DFT results

crystal & space group & case & method & cell volume per atom [Å³/atom] \\
\hline
Bi4As2Se3 & P-3m1, no. 164 & - & r2SCAN+D4 & 28.2 \\
ScZn5 & F-43m, no. 216 & - & PET-OMat-S (machine-learned potential) & 16.4 \\
Cs2H2SeS & Pm, no. 6 & - & PET-OMat-S+D3(BJ) (machine-learned potential) & 31.5 \\
Ga3AlSb4 & Cm, no. 8 & - & PBEsol & 29.0 \\
Al2BAs3 & I-4m2, no. 119 & +1.5% (001) biaxial strain & PBEsol & 20.0 \\
YNiB2 & Amm2 & - & HSEsol & 13.3 \\
TiCrRu6 & P4/mmm, no. 123 & - & r2SCAN & 13.6 \\
MAX-phase Ta2GaC & - & +2.4% (0001) biaxial strain & SevenNet-l3i5 (machine-learned potential) & 14.8 \\
stannite Ag2ZnGeS4 & - & - & r2SCAN+SOC & 21.4 \\
In2Ga4Te3SSe2 & Cm, no. 8 & - & rVV10 & 30.0 \\
LaYMn2Os2P4 & C222, no. 21 & - & MACE-MPA-0 (machine-learned potential) & 15.9 \\
V3Mn2Pd & P4/mmm, no. 123 & - & HSE06 & 12.4 \\